With DFT (r2SCAN), we obtain for CrRhPtPd [P4mm] a DOS within ~0.4 eV of EF of 0.819 states/eV per atom and a max. atomic spin moment ms of 2.788 Bohr magnetons. Calculations on Ag₃GeTe₄ [Pmn2₁] with DFT-PBEsol yield a DOS within ~0.4 eV of EF of 0.458 states/eV per atom. Calculations on Ba₄Bi₂S [I4/mmm] with hybrid DFT (HSE06) (remark: doubtful: two programs disagree under PBEsol) yield a conduction-band effective mass of 0.12 m_0. With rVV10, we obtain for C5FeSe5 [C2/c] a conduction-band effective mass of 2.78 m_0. Calculations on CoPd₅C₂ [C2] with HSE03 yield a DOS within ~0.2 eV of EF of 0.368 states/eV per atom. With hybrid DFT (HSE06), we obtain for Ti2ScN [R3m] a calculated band gap of 0.00 eV. Calculations on Y₃AlO₆ [R3] (6 GPa) with DFT-PBEsol (remark: doubtful) yield an orientationally averaged effective hole mass (harmonic average) of 2.074 m_0. With optB88-vdW, we obtain for SrMg2Au2Al2 [R-3m] a DOS within ~0.2 eV of EF of 0.521 states/eV per atom.